DFT results

compound & case & theory & remark & result \\
\hline
amorphous InGaZnO4 (cooled at 270 K/ps) & Ga atom (bonded to 4 O; 2.42 Å from the defect) at interstitial H (charge -1; as a hydroxyl; nearest metals Ga at 2.4 Å, In at 2.5 Å, Zn at 2.5 Å, In at 2.8 Å and In at 2.8 Å) & LAK on r2SCAN geometries & such values missed their lab check; a learned potential made the glass; metals trap two of the electrons, and in HSE06 such forms are almost never as stable as charge +1; includes a lasting rearrangement of the glass & ⁷¹Ga QCC (C_Q) 21.3 MHz \\
am-Ga$_2$O$_3$ & Ga atom (bonded to 4 O at 1.83 to 1.85 Å), defect-free, quenched sample 2 & r²SCAN & such values missed their lab check; a learned potential made the glass & ⁷¹Ga QCC (C_Q) 12.8 MHz; asymmetry η$_Q$ of the quadrupole coupling tensor 0.53 \\
amorphous indium gallium zinc oxide with an atomic ratio of In:Ga:Zn = 2:2:1 & Ga atom (bonded to 4 O; 2.65 Å from the defect) at interstitial H (charge -1; as H on metal; nearest metals In at 1.9 Å, In at 2.0 Å, Ga at 2.6 Å, Ga at 3.1 Å and In at 3.1 Å) & HSE06 on r2SCAN geometries & such values missed their lab check; a learned potential made the glass; usually not the lowest form at this charge & ⁷¹Ga QCC (C_Q) -17.3 MHz \\
amorphous gallium-zinc oxide (2:1 Ga:Zn) & Ga atom (bonded to 4 O; 3.53 Å from the defect) at an O vacancy holding one H (charge +1; as H on metal; the missing O was bonded to 3 Ga; nearest metals Ga at 1.8 Å, Ga at 2.0 Å, Ga at 2.3 Å, Zn at 3.2 Å and Ga at 3.3 Å) & LAK on r2SCAN geometries & such values missed their lab check; a learned potential made the glass & ⁷¹Ga QCC (C_Q) 23.1 MHz \\
amorphous gallium-zinc oxide (5:1 Ga:Zn) & Ga atom (bonded to 5 O at 1.81 to 2.10 Å), defect-free, quenched sample 2 & r2SCAN with semicore states & such values missed their lab check; a learned potential made the glass & ⁷¹Ga QCC (C_Q) -20.9 MHz \\
amorphous In-Ga-Zn oxide (In:Ga:Zn = 1:1:2) & Ga atom (bonded to 4 O; 3.95 Å from the defect) at an O vacancy holding one H (charge +1; as H on metal; the missing O was bonded to 2 Ga and 1 Zn; nearest metals Ga at 1.8 Å, Ga at 2.1 Å, Ga at 3.2 Å, Zn at 3.4 Å and Zn at 3.4 Å) & LAK on r2SCAN geometries & such values missed their lab check; a learned potential made the glass; includes a lasting rearrangement of the glass & ⁷¹Ga QCC (C_Q) -24.8 MHz \\
amorphous In-Ga oxide (In:Ga = 1:2) & Ga atom (neighbours O at 1.81, 1.84, 1.93 and 2.14 Å; H at 1.72 Å; nearest metal Ga at 2.78 Å; 1.72 Å from the defect) at an O vacancy holding one H (charge +1; as H on metal; the missing O was bonded to 4 Ga; nearest metals Ga at 1.8 Å, Ga at 2.0 Å, Ga at 2.2 Å, Ga at 2.2 Å and Ga at 3.3 Å) & LAK on r2SCAN geometries & such values missed their lab check; a learned potential made the glass & ⁷¹Ga QCC (C_Q) -25.9 MHz; asymmetry η$_Q$ of the quadrupole coupling tensor 0.49 \\
amorphous indium gallium zinc oxide with an atomic ratio of In:Ga:Zn = 1:3:6 & Ga atom (bonded to 4 O at 1.83 to 1.91 Å), defect-free, quenched sample 1 & LAK on r2SCAN geometries & such values missed their lab check; a learned potential made the glass & ⁷¹Ga QCC (C_Q) 21.3 MHz \\
amorphous indium gallium zinc oxide with an atomic ratio of In:Ga:Zn = 1:3:2 & Ga atom (bonded to 4 O; 2.73 Å from the defect) at interstitial H (charge +1; as a hydroxyl; nearest metals Ga at 2.4 Å, Ga at 2.5 Å, Ga at 2.5 Å, Ga at 2.7 Å and In at 3.2 Å) & r²SCAN & such values missed their lab check; a learned potential made the glass & ⁷¹Ga QCC (C_Q) 18.4 MHz; asymmetry η$_Q$ of the quadrupole coupling tensor 0.36 \\
amorphous In-Ga-Zn oxide (In:Ga:Zn = 1:2:1) & Ga atom (bonded to 4 O; 3.92 Å from the defect) at interstitial H (charge +1; as a hydroxyl; nearest metals Ga at 2.4 Å, In at 2.6 Å, In at 2.7 Å, In at 2.9 Å and In at 3.0 Å) & LAK on r2SCAN geometries & such values missed their lab check; a learned potential made the glass & ⁷¹Ga QCC (C_Q) -10.4 MHz \\
amorphous In-Ga oxide (In:Ga = 1:1) & Ga atom (bonded to 5 O at 1.88 to 2.03 Å), defect-free, quenched sample 1 & r²SCAN & such values missed their lab check; a learned potential made the glass & ⁷¹Ga QCC (C_Q) -9.6 MHz; asymmetry η$_Q$ of the quadrupole coupling tensor 0.81 \\
amorphous indium-gallium oxide (3:1 In:Ga) & Ga atom (bonded to 4 O; to 5 O without the defect; 2.25 Å from the defect) at an O vacancy holding one H (charge +1; as H on metal; the missing O was bonded to 2 In and 2 Ga; nearest metals Ga at 2.0 Å, In at 2.1 Å, Ga at 2.3 Å, In at 2.7 Å and Ga at 3.3 Å) & r²SCAN & such values missed their lab check; a learned potential made the glass & ⁷¹Ga QCC (C_Q) 35.6 MHz; asymmetry η$_Q$ of the quadrupole coupling tensor 0.76 \\